r2SCAN+rVV10 predicts that a surface F atom (bonded to 2 Al; 0.1 Å above the adsorbate-free surface's top heavy atom) beside reacted CF2 (split into CF (on Al and O) and F (on Al)) on a-Al$_{2}$O$_{3}$ with F coverage of 7.2 nm⁻² (adsorption density 0.90 nm⁻²) (remark: one small patch, and a learned potential made the glass; the surface is metastable, as it has a lower form; other products may be lower) has a shortest bond length F-Al of 1.80 Å and a longest bond length F-Al of 1.87 Å.